Task: estimate the r²SCAN result for the (331) surface of In2Ge2O7 in Fd-3m (remark: may be polar).
Answer: surface energy 1.61 J/m2

Task: estimate the HSEsol result for GdCuGe24Si32P5H in P1.
Answer: volume 20.4 A^3/atom

Q: What does r²SCAN give for TaNi12Si3 in Im-3m?
A: The E_f is -0.39 eV atom⁻¹.

Q: What does the study of adsorption in HSE06 (starting from r²SCAN's structures) give for the (10-10) face of N16WZr15 in #187?
A: The N adsorption energy (HSE06) is -1.52 eV.

Task: estimate the r²SCAN result for the (101) face of B2Ru2Th in #70.
Answer: surface energy 2.11 J/m2

Q: What does r²SCAN give for the (100) surface of Ca26GeS27 in Fm-3m?
A: The IP is 4.67 eV.

Task: estimate the r²SCAN result for AlBeO4V in #62.
Answer: volume 8.7 A^3/atom

Q: What does r²SCAN give for ThFeB4 in Pbam?
A: The shear modulus μ is 162 GPa and the tensile modulus is 382 GPa.